Q: What does r2SCAN+rVV10 shifted to the HSE06 gap give for orthorhombic KP₅ (space group Pmc2₁, no. 26)?
A: The computed onset above band gap is 0.08 eV, the onset of direct absorption at 10 per μm is 2.70 eV, the direct absorption at 589 nm is 2.5 per μm and the efficiency of an ideal solar cell 0.5 μm thick by direct absorption is 21.0 %.

Q: What does r2SCAN shifted to the HSE06 gap give for monoclinic CuScS₂ (space group P2/m, no. 10)?
A: The computed onset above band gap is 0.58 eV, the onset of direct absorption at 10 per μm is 2.57 eV, the direct absorption at 589 nm is 0.00 per μm and the efficiency of an ideal solar cell 0.5 μm thick by direct absorption is 12.3 %.